DFT results

| Formula | System | Functional | Remark | Atoms-in-molecules (AIM) charge on C in the ground state [e] | Bader charge on C in the core-hole state, including the charge of the hole [e] | Bader electron gain ΔN of the adsorbate in response to core ionization (overestimates the transferred charge) |
|---|---|---|---|---|---|---|
| amorphous SiO₂ with 4.1 OH groups/nm² | C atom (in a molecule with no bond to the surface; bonded to 3 H and C) of intact adsorbed BuNH2, coverage 0.69 × 10¹⁴ cm⁻² | r2SCAN on r2SCAN+rVV10 geometries | one small patch, and a learned potential made the glass; the surface is metastable, as it has a lower form | 0.02 | -1.08 | 0.06 |
| Ru(0001), with a quarter layer of O in hcp hollows (2×2) | C atom (bonded to O and Ru of the surface) of reacted CF (split into CO (with O from the slab, on Ru) and F (on Ru)), coverage 0.99 per nm² | r2SCAN on r2SCAN+rVV10 geometries | other products may be lower | 0.93 | 0.25 | 1.69 |